At the r2SCAN with HSE06 band edges level, Au vacancy in AgAuIn2O4 (P-6m2) (in equilibrium with the phases into which the crystal would decompose) shows a midgap formation energy of 0.92 eV.